Simulation summary

r2SCAN+rVV10 predicts that FeTaO4 (iron tantalum oxide) in P2/c, #13 has a calculated Eg of 1.76 eV. DFT (r2SCAN) predicts that Li2MgTi3O8 (lithium magnesium titanium oxide) in R3m, #160 has a net spin moment of 0.00 μB/atom. r2SCAN fit to orders predicts that LiCrS (lithium chromium sulfide) in F-43m, #216 (transition: Néel) has a mean-field Néel temperature T_N from energy mapping of 571 K, a Weiss constant from a fit to ordered spin states of -1783 K and a spin-wave bandwidth from exchange constants fitted to magnetic orderings of 85 meV. the RPA on formation and cohesion (on PBEsol's orbitals) gives RbInSn intermetallic in P4/nmm, #129 (remark: from fcc In and white Sn) an E_f (RPA) of -0.27 eV per atom.